Simulation summary

compound	symmetry	case	method	surface energy [J/m2]
(11-20)-oriented GeSiCSn surface	R3m	slab thickness = 3.7 Å	PET-OMAD-S (machine-learned potential)	1.0
AgHF2	R-3m	(10-10) surface, 5.6 Å film	PBE	0.2
(1 0 0)-oriented MoPt2-type VNi2 surface	-	slab thickness = 3.8 Å	MEAM (force field)	2.4
(0 0 1)-oriented scheelite-type CaWO4 surface	-	slab thickness = 5.8 Å	PET-OMAD-S (machine-learned potential)	0.5